Crystal	Space group	System	Functional	Remark	Result	experiment
rhombohedral Al₄HfZr₂C₆	#166	neutral carbon vacancy (V_{C}) (next to 3 Al and 3 Zr), 52 atoms per supercell, pure elements as reference	DFT-HSE06	doubtful: it includes the strain energy of another functional's geometry	formation enthalpy 0.8 eV	-
PdNb2S6	C2/m	-	rVV10	-	volume 20 Å^3/atom	-
InGaZnO4	Cmcm	H substituting for O (3-fold site), 4.17% H	DFT-r2SCAN	-	calculated width of the largest electronic gap close to EF 1.865 eV; calculated energy gap between occupied and unoccupied states 0.000 eV	undoped InGaZnO4 (R-3m): band gap = 3.5 eV (single crystal)
orthorhombic BaCaZnS₃	#63	neutral calcium vacancy (V_{Ca}), 36 atoms per supercell, pure elements as reference	r²SCAN+D3(BJ)-ATM	-	formation enthalpy 7.9 eV	-
orthorhombic CoGa₂(001) surface	#63	slab thickness = 17.2 Å	DFT-r2SCAN	-	specific surface energy 1.5 J/m^2	-
cubic Rb₂ReI₆(111) surface	#225	slab thickness = 13.0 Å	DFT (LDA)	not the ground state	ionization energy 5.4 eV	-
hexagonal CaAuSb(11-20) surface	#186	slab thickness = 7.0 Å	rVV10	doubtful: it includes the strain energy of another functional's geometry	specific surface energy 0.8 J/m^2	-
triclinic Ba₂MnCrP₄O₁₄	#1	-	N12	-	highest spin magnetic moment among all atomic sites 4.475 Bohr magnetons	-
CsCl-type PdIn	-	aluminum atom occupying a palladium lattice site (Al_{Pd}), on 1 of 16 sublattice sites	r²SCAN+SOC	-	D(E) averaged from about 0.4 eV below to about 0.4 eV above EF 0.310 states/eV per atom	-
monoclinic CsBC₄N₄	#15	germanium atom occupying a boron lattice site (Ge_{B}), on 1 of 4 sublattice sites	BEEF-vdW	-	energy of substitution 4.4 eV	-
monoclinic Mg₂Pd₂In₃(100) surface	#12	slab thickness = 4.6 Å	optB88-vdW	doubtful	D(E) averaged from about 0.2 eV below to about 0.2 eV above EF 0.586 states/eV per atom	-
Cu3In	I4/mmm	(100) surface, 7.6 Å film	DFT-PBEsol	-	vacuum work function 4.4 eV	-